At the r²SCAN level, Cs3KGe (space group I-43m) (wavelength: 555, thickness: 200) shows a polarization-dependent reflectance difference (555 nm) of 0 points.